Within r2SCAN+rVV10, inverse spinel Zn2SnO4 (Imma) (remark: or more) is found to have a hole effective mass in the heaviest direction of 50 m_e.
potassium sodium hexafluorosilicate (Pnma) was studied in r2SCAN+rVV10 (remark: or more), where its hole effective mass in the heaviest direction equals 50 m_e.
Within r²SCAN, MgSnP2 (I-42d) is found to have a hole effective mass in the heaviest direction of 0.66 m_e, a VB1–VB2 splitting at the VBM of 0.09 eV, a closest approach in energy of the top valence band to the next lower band around the VBM of 0.01 eV and a depth of the highest opposite-spin valence state below the valence band maximum of 0.00 eV.
Within r2SCAN+rVV10, Sr2Pr2NiCrO8 (Amm2) (remark: or more) is found to have a hole effective mass in the heaviest direction of 50 m_e.
Ba4CdSn11O16 (Pm) was studied in r²SCAN, where its hole effective mass in the heaviest direction equals 2.32 m_e, its VB1–VB2 splitting at the VBM equals 0.19 eV, its closest approach in energy of the top valence band to the next lower band around the VBM equals 0.07 eV and its depth of the highest opposite-spin valence state below the valence band maximum equals 0.00 eV.
KLiSi2O5 (P2_1) was studied in r2SCAN+rVV10 (remark: or more), where its hole effective mass in the heaviest direction equals 50 m_e.
Within r2SCAN+rVV10, Sr3Ga2O6 (I4/mmm) (remark: or more) is found to have a hole effective mass in the heaviest direction of 50 m_e.
Ga2GeTe (I-42d) was studied in r²SCAN, where its hole effective mass in the heaviest direction equals 0.37 m_e, its VB1–VB2 splitting at the VBM equals 0.00 eV, its closest approach in energy of the top valence band to the next lower band around the VBM equals 0.00 eV and its depth of the highest opposite-spin valence state below the valence band maximum equals 0.00 eV.